Computed values

With r²SCAN molecular dynamics, we obtain for the recoil ejection of HfBr2 from the surface of amorphous HfO2 surface with 6.7 nm⁻² OH, modified by OH→Br replacement at 6.7 nm⁻² (kick along the outward normal to the group HfBr2 as a whole, which has 2 Hf-O and 1 Hf-Br bonds to the surface and whose Hf lies 2.07 Å below the highest atom, 1.19 nm² cell at 0 K) (remark: not checked against measurements; a learned potential made the glass) an estimated residual outward kinetic energy of HfBr3O after escape, for a recoil energy of 11.42 eV of 0.05 eV and an estimated residual outward kinetic energy of HfBr2O after escape, for a recoil energy of 16.58 eV of 6.29 eV.